gallium scandium nitride (GaScN2) [P4/mmm]
functional: PET-MAD-S 1.6 (machine-learned potential)
volume per atom: 10.5 A^3/atom

pyrochlore Gd2Mo2O7
functional: PET-OMat-S (machine-learned potential)
volume per atom: 13.1 A^3/atom